First-principles data

HSE06 gives rhombohedral Sc8C4N (R-3m) a formation enthalpy of -0.81 eV atom⁻¹.

r2SCAN+rVV10+SOC gives orthorhombic Pb2CdSe2Te (Immm) (remark: doubtful: it includes the strain energy of another functional's geometry) a formation enthalpy of -0.50 eV atom⁻¹.